transition-state theory on r2SCAN+rVV10 with RPBE's prefactor predicts that a stepped Ni(100) surface with a single Nb adatom at a close-packed step (remark: this method missed its lab check on barriers; the adatom is metastable, as it's lower once it enters or rearranges the surface; the prefactor is assumed, and may be tenfold off) has a per-path rate constant for interlayer exchange down the step at 25 °C of 2400 s⁻¹, a per-path rate constant for interlayer exchange down the step at 100 °C of 160000 s⁻¹, a per-path rate constant for interlayer exchange down the step at 250 °C of 1.9e+07 s⁻¹ and a per-path rate constant for interlayer exchange down the step at 400 °C of 2.7e+08 s⁻¹.
transition-state theory on RPBE with r2SCAN+rVV10's prefactor predicts that a single adatom of Ru at a step of type A (square microfacet) on Re(0001) (remark: the same calculation in r2SCAN+rVV10 missed its lab check on barriers; the prefactor is assumed, and may be tenfold off) has a per-path rate constant for interlayer exchange down the step at 25 °C of 0.0080 s⁻¹, a per-path rate constant for interlayer exchange down the step at 100 °C of 7.3 s⁻¹, a per-path rate constant for interlayer exchange down the step at 250 °C of 17000 s⁻¹ and a per-path rate constant for interlayer exchange down the step at 400 °C of 1.3e+06 s⁻¹.